DFT results

crystal; space group; functional; electron effective mass m* [mₑ]
FH3La4Se2Te2; Cm, No. 8; DFT-PBEsol; 0.29
ordered Mg0.25Zn0.75Se; P-43m, No. 215; DFT (LDA); 0.10